Computed values

Task: estimate the PBEsol ΔSCF on r2SCAN+rVV10 geometries result for a Cl atom (bonded to Ti; accepting an H bond from O; one of 2 alike) of intact adsorbed TiCl4 on hydroxylated (001) surface of anatase TiO2 with 4.7 terminal OH groups per nm² (at a coverage of 0.78/nm²) (remark: its lab check passed, but had no case like this; the real surface's full reconstruction is left out; a bond of the surface opens).
Answer: binding energy E_b of the chlorine 2p3/2 level with respect to the vacuum level of the surface without adsorbates (calibrated to one measured line) 204.23 eV

Task: estimate the rev-vdW-DF2 result for dissociation of adsorbed Al(CH3O)(CH3) into adsorbed Al(CH3) and CH3O on the Al-terminated (110) surface of D0₂₃ ZrAl3 (remark: this method missed its lab check).
Answer: E_a from the adsorbed reactant 0.58 eV

Task: estimate the r2SCAN result for interstitial P in zinc-blende InP (F-43m) (net spin 0 μB at charge +1 and 1 μB at charge 0) (remark: a lower electronic state was found; from an extrapolated curve; such values missed their lab check).
Answer: Franck–Condon energy E_FC in final charge state 0, from the ground-state geometry of initial charge state +1 0.96 eV

Task: estimate the r2SCAN result for an O atom (bonded to 4 In; 2.93 Å from the defect) at an O vacancy holding two H (charge +2; as one H on metal and a hydroxyl; the missing O was bonded to 4 In; nearest metals In at 1.9 Å, In at 2.4 Å, In at 2.5 Å, In at 2.9 Å and Zn at 3.5 Å) in amorphous In-Zn-O with In:Zn = 2:1 (remark: not checked against measurements; a learned potential made the glass; without the cell's charged background, about 0.2 eV higher per unit of positive charge; with the core hole its sign may differ).
Answer: O 1s binding energy shift without final-state effects, relative to the O average in the defect-free film 0.47 eV and initial-state O 1s core-level shift (CLS) from the same atom's binding energy in the pristine structure 0.35 eV